Calculated properties

ordered In2.5Ga0.5S4 (I-4), neutral V_S (next to 1 Ga and 3 In), supercell of 28 atoms by r2SCAN → N(E) within ~0.4 eV of E_F 0.162 states/eV per atom
ZrTiCu2Si4 (P4mm), neutral V_Ti, supercell of 32 atoms by HSE06 → N(E) within ~0.4 eV of E_F 0.324 states/eV per atom
HfNi6Sn (P4/mmm), neutral Hf vacancy, 32-atom cell by PBEsol → N(E) within ~0.4 eV of E_F 1.015 states/eV per atom, spin polarization near E_F -4.28 %, total spin moment m_s of the cell 0.723 μ_B, largest local magnetic moment (spin contribution) 0.048 μ_B
eta2-AlCu, Ge_Cu (site 3 of 3), 1 out of 15 by r2SCAN → N(E) within ~0.4 eV of E_F 0.233 states/eV per atom
damiaoite (PtIn2), Cd_Pt, 1 out of 8 by OFR2 → N(E) within ~0.4 eV of E_F 0.409 states/eV per atom
Ti3Ga2N (P4132), neutral V_Ga, supercell of 24 atoms by HISS → N(E) within ~0.4 eV of E_F 0.498 states/eV per atom
Ti2NbAl3 (Cmmm), neutral Ti_Nb, supercell of 36 atoms by r2SCAN → N(E) within ~0.4 eV of E_F 0.658 states/eV per atom
Fe23RuSi4 (R3m) by r2SCAN → N(E) within ~0.4 eV of E_F 0.589 states/eV per atom, spin polarization near E_F -35.30 %, largest local magnetic moment (spin contribution) 2.752 μ_B
Sr2Zn4GaSn3 (P-4m2), neutral B_i, supercell of 30 atoms by TM → N(E) within ~0.4 eV of E_F 0.269 states/eV per atom
AgCu3Al12 (Fmmm), Mn substituting for Cu (next to 4 Ag and 8 Al), 1 in 6 by HSE03 → N(E) within ~0.4 eV of E_F 0.284 states/eV per atom, spin polarization near E_F -7.58 %, total spin moment m_s of the cell 4.048 μ_B, largest local magnetic moment (spin contribution) 4.122 μ_B
vanadium disulfide (Cmcm) by rVV10 → N(E) within ~0.4 eV of E_F 0.480 states/eV per atom, spin polarization near E_F -36.50 %, largest local magnetic moment (spin contribution) 0.759 μ_B
MnCr2TaO8 (Cmmm) by r2SCAN+rVV10 (remark: not the ground state) → N(E) within ~0.4 eV of E_F 0.237 states/eV per atom, spin polarization near E_F 99.98 %, largest local magnetic moment (spin contribution) 2.762 μ_B
ZrTi3NbN5 (R3m), neutral Nb vacancy, 40-atom cell by r2SCAN+D3(BJ)-ATM → N(E) within ~0.4 eV of E_F 0.377 states/eV per atom
Hf2RuZn (P4/mmm) by r2SCAN → N(E) within ~0.4 eV of E_F 0.395 states/eV per atom
Y3ZnAl2 (P-3m1) by rMGGAC → N(E) within ~0.4 eV of E_F 0.414 states/eV per atom
Ca5Ge3 (I4/mcm), As_Ge (9-fold site), 1 out of 12 by r2SCAN+SOC → N(E) within ~0.4 eV of E_F 0.265 states/eV per atom
Ba5Ga2Al3Sn (P-6m2), neutral Sn vacancy, 44-atom cell by r2SCAN+SOC (remark: doubtful) → N(E) within ~0.4 eV of E_F 0.344 states/eV per atom
ScZn2 (P63/mmc) by vdW-DF3-opt2 → N(E) within ~0.4 eV of E_F 0.879 states/eV per atom
orthorhombic Pt3Si by PBEsol → N(E) within ~0.4 eV of E_F 0.294 states/eV per atom
SnSi3 (P3m1), Al substituting for Sn (site 2 of 2), 1 in 8 by BLYP → N(E) within ~0.4 eV of E_F 0.099 states/eV per atom
RuRhNiAl3 (P4mm), Cd_Al (next to 6 Al, 4 Ni and 4 Ru), 1 out of 12 by r2SCAN → N(E) within ~0.4 eV of E_F 0.335 states/eV per atom
Pd3Te4 (I41/amd), Ni_Pd (4-fold site), 1 out of 12 by PBEsol → N(E) within ~0.4 eV of E_F 0.565 states/eV per atom
Ta4InC3 (P63/mmc) by WC → N(E) within ~0.4 eV of E_F 0.276 states/eV per atom
CaMgPd2Si2 (P-3m1) by HLE17 → N(E) within ~0.4 eV of E_F 0.420 states/eV per atom